First-principles data

According to PBE spin-spin tensor, NV⁻ in diamond (ε = (+0.2, +2, 0)%) has a ZFS parameter D of 2835 MHz.
According to VASP (PBE), NV⁻ in 3C-SiC with back Sn has a ZFS parameter D of 1524 MHz, a rhombic zero-field splitting parameter E of 43.5 MHz, an isotropic hyperfine coupling of ¹³C at C1 of 60.1 MHz and an anisotropic HFCC b of ¹³C at C1 of 21.2 MHz.